DFT results

amorphous In-Zn oxide (In:Zn = 5:1), O atom (bonded to 4 In; 3.19 Å from the defect) at an O vacancy with one H 3.7 Å away (charge -1; as H on metal; the missing O was bonded to 3 In; the metals nearest to the vacant site are In at 1.9 Å, In at 2.0 Å, In at 2.4 Å, In at 2.7 Å and Zn at 4.0 Å) by r2SCAN (remark: not checked against measurements; a learned potential made the glass; the structure isn't a minimum in HSE06; it may ionize in a larger cell; metals trap two of the electrons, and in HSE06 such forms are almost never as stable as charge +1; without the cell's charged background, about 0.2 eV higher per unit of positive charge; with the core hole its sign may differ) -> initial-state chemical shift of the O 1s binding energy from its mean in the defect-free film -0.01 eV, O 1s binding energy shift in the initial-state approximation, relative to the same atom without the defect -0.10 eV
amorphous Ga-Zn-O with Ga:Zn = 2:1, O atom (bonded to 2 Ga and 1 Zn; 2.89 Å from the defect) at interstitial H (charge -1; as a hydroxyl; nearest metals Ga at 2.4 Å, Ga at 2.4 Å, Ga at 2.6 Å, Ga at 2.9 Å and Ga at 3.0 Å) by r2SCAN (remark: not checked against measurements; a learned potential made the glass; metals trap two of the electrons; includes a lasting rearrangement of the glass; without the cell's charged background, about 0.2 eV higher per unit of positive charge; with the core hole its sign may differ) -> initial-state chemical shift of the O 1s binding energy from its mean in the defect-free film 0.05 eV, O 1s binding energy shift in the initial-state approximation, relative to the same atom without the defect -0.37 eV